| formula | space group | system | theory | result |
|---|---|---|---|---|
| HfFeF₆ | No. 166 | - | GGA-PBEsol | magnetic moment 0.50 Bohr magnetons per atom |
| SnScMg₂ | No. 123 | - | HSE | calculated bandgap 0.00 eV |
| TaLi₃Se₂Te₂ | No. 35 | under uniaxial strain of +1.5% in the [010] direction, other dimensions fixed | HSE | calculated direct band gap 3.124 eV |
| Ga₂Cu₂MgSr | No. 164 | lattice fixed to that of SrMgAu₂Ga₂ | LDA (VWN) | D(E) averaged from about 0.2 eV below to about 0.2 eV above E_F 0.395 states/eV per atom |